Computed values

LC-ωPBE-D3(BJ)/SMD//B3LYP-D4 predicts that the aqueous cleavage of the Si-O bond of Si(OH)3-OH by acid hydrolysis with H3O⁺ (1 further explicit water, etchant at 1 mol/L, associative path) (remark: this method missed its lab check; with so few waters the barrier may be far off) has an overall free-energy barrier ΔG‡ (25 °C, largest climb from the reactants or any earlier minimum) of 59.3 kJ/mol and a log₁₀(k_TST/s⁻¹) per bond (25 °C, [etchant] = 1 M) of 2.4.

r²SCAN on r²SCAN+rVV10 geometries gives γ-polytype InSe (R3m) where As occupies 3.12% of the Se sites, dopant density 5.3 × 10²⁰ cm⁻³ (bulk vdW solid, neutral dopant array, 3-fold In-coordinated site in the lower half of the layer (z), undoped-host lattice parameters from r2SCAN+rVV10, site point group 3m, SOC off) (remark: not checked against measurements; another form is close in energy, and other methods may prefer it) an energy of the lowest VBM-derived level in the doped crystal relative to the undoped VBM of -0.540 eV, a share of the valence-band-edge spectral weight in the lowest split level of 9 %, an energy of the second-lowest VBM-derived level in the doped crystal relative to the undoped VBM of 0.133 eV and a SW of the 2nd-lowest VBM sublevel of 90 %.

r²SCAN gives an In atom (bonded to 5 O; to 6 O without the defect; 3.41 Å from the defect) at interstitial H (charge -1; as a hydroxyl; nearest metals Ga at 2.4 Å, In at 2.7 Å, Ga at 2.8 Å, Ga at 3.0 Å and Ga at 3.0 Å) in amorphous In-Ga-Zn-O (In:Ga:Zn = 3:2:1) (remark: not checked against measurements; a learned potential made the glass; metals trap two of the electrons, and in HSE06 such forms are almost never as stable as charge +1; without the cell's charged background, about 0.2 eV higher per unit of positive charge; with the core hole its sign may differ) an In 1s binding energy shift in the initial-state approximation, relative to the In mean in the pristine film of -0.10 eV and an initial-state ΔBE(In 1s) vs. the same atom without the defect of -0.07 eV.

LAK on r²SCAN geometries gives a Ga atom (with a share of the trapped electrons; neighbours O at 1.84, 1.93 and 2.10 Å; nearest metal Ga at 2.49 Å; 1.67 Å from the defect) at an O vacancy (charge 0; the missing O was bonded to 3 Ga; nearest metals Ga at 1.2 Å, Ga at 1.7 Å, Ga at 2.6 Å, Ga at 3.1 Å and Ga at 3.1 Å) in amorphous Ga-Zn-O with Ga:Zn = 5:1 (remark: such values missed their lab check; a learned potential made the glass; includes a lasting rearrangement of the glass; the sign means little, as η is near 1) a NQCC C_Q for Ga-71 of 28.4 MHz and an asymmetry parameter of the nuclear quadrupole interaction of 0.91.